Simulation summary

## scandium arsenide (ScAs) (space group P63/mmc), Mg-for-Sc substitution, 1 in 16
DFT (r2SCAN) results
substitutional energy: 2.21 eV

## SbSi2Te3Y6 (space group P-1), neutral Si vacancy, 36-atom cell, from the pure elements
DFT (r2SCAN) results
energy of formation: 2.75 eV

## BaGePt (space group P213)
SCAN results
electronic density of states near the Fermi level (within about 0.4 eV): 0.274 states/eV per atom

## AlIn4N5 (space group Cm), neutral N vacancy (site 5 of 5), 30-atom cell, from the pure elements
hybrid DFT (HSE06) results
remark: doubtful: it includes the strain energy of another functional's geometry
energy of formation: 2.43 eV

## Ca2In3Rh (space group P63/mmc), neutral Ca vacancy, 36-atom cell
DFT (LDA) results
electronic density of states near the Fermi level (within about 0.4 eV): 0.554 states/eV per atom

## MgCdZn2O4 (space group P-42m)
hybrid DFT (HSE06) results
calculated largest eigenvalue gap in the neighborhood of the Fermi level: 2.414 eV
calculated energy of the lowest unoccupied state relative to the highest occupied state: 2.414 eV

## CdSe5Sn4, (001) slab, about 15 Å thick ({100} on the underlying cubic axes), with S for the outermost Se
hybrid DFT (HSE06) results
calculated VBM–CBM gap: 0.00 eV

## Sn2S3Se (space group Cm), sheet, 1 layer
rev-vdW-DF2 results
remark: doubtful
E_vac − E_CBM: 5.59 eV